{"formula": "LiLaBi2O7", "sg": "I-4m2, #119", "case": "[100]–[001] shear strain: +1.8%", "xc": "PET-MAD-S 1.6 (machine-learned potential)", "total energy per atom referenced to zero strain [meV per atom]": 0.366, "shear stress [GPa]": 0.467}